First-principles data

With PBEsol, we obtain for F interstitial at the asymmetric Σ75 (3 -4 0)/(2 -11 10) grain boundary in fcc Cu (misorientation 52.2°) (site ranked 57 of 62 from the most stable by a learned potential, 1.04 solute atoms per nm²) (remark: not checked against measurements; it moved off that site as it relaxed) a segregation energy relative to the most stable bulk Cu site (negative = bound) of -1.03 eV.